crystal & space group & theory & result \\
\hline
tetragonal Ba$_3$LaO$_4$ & #139 & r2SCAN & number of electrons in occupied 5p states per Ba atom 5.8; occupied Ba 5p band centre relative to E$_F$ -13.96 eV; number of electrons in occupied 5d states per La atom 1.5; occupied La 5d band centre relative to E$_F$ -3.63 eV; number of electrons in occupied 4f states per La atom 0.2; occupied La 4f band centre relative to E$_F$ -3.93 eV \\
rhombohedral Au$_6$GeSn$_{12}$ & #148 & r2SCAN & number of electrons in occupied 4s states per Ge atom 1.5; occupied Ge 4s band centre relative to E$_F$ -8.69 eV; number of electrons in occupied 4p states per Ge atom 2.8; occupied Ge 4p band centre relative to E$_F$ -3.74 eV \\